Computed values

| formula | case | theory | remark | ¹⁷O C_Q [MHz] |
|---|---|---|---|---|
| a-InGaZnO4 cooled at a rate of 3 × 10¹² K/s | O atom (bonded to 1 In, 1 Ga and 1 Zn at 1.82 to 2.13 Å), pristine structure from quench run 3 | LAK on r2SCAN geometries | such values missed their lab check; a learned potential made the glass | 4.26 |